Within r2SCAN, BaIn2P2 (C2/m, #12) is found to have a lattice constant a of 7.275 Å, a lattice constant b of 4.201 Å, a lattice constant c of 9.514 Å, a density of 5.066 g/cm³, a mean distance to the nearest neighbour of 2.771 Å and a mean distance from Ba to its 6 nearest neighbours of 3.219 Å.
Within HSE06, In2BP2As (Cm, #8) is found to have a lattice constant a of 12.91 Å, a lattice constant b of 3.796 Å, a lattice constant c of 5.650 Å, a density of 5.015 g/cm³, a mean distance to the nearest neighbour of 2.205 Å and a mean distance from B to its 4 nearest neighbours of 2.097 Å.